- Mg2Zr2Pt3 in R-3m: PET-OMat-S (machine-learned potential) shear modulus (Hill average) 37.66 GPa, Young's modulus (Hill average) 101.5 GPa, elastic constant C11 179.1 GPa, elastic constant C12 111.4 GPa, elastic constant C13 70.38 GPa, elastic constant C33 152.9 GPa